{"formula": "α-cristobalite SiO₂(101) surface with a single-silanol density of 4.9 nm⁻²", "case": "reaction O-Fe(iPr-amd)* + HCOOH → O-Fe(O2CH)* + HiPr-amd (co-reactant's ligand exchange; following O-H* + Fe(iPr-amd)2 → O-Fe(iPr-amd)* + HiPr-amd; the grafted Fe is bonded to one O and one OH of the surface; iPr-amd = N,N'-diisopropylacetamidinato), slab model with a 1.63 nm² lateral cell", "xc": "transition-state theory on RPBE//r2SCAN+rVV10", "remark": "r2SCAN+rVV10 missed its lab check on barriers; a lower path may exist", "log10 of the rate constant of crossing the barrier in s⁻¹ (from the adsorbed state, 100 °C)": 11.8, "log10 of the rate constant of crossing the barrier in s⁻¹ (from the adsorbed state, 200 °C)": 12.1}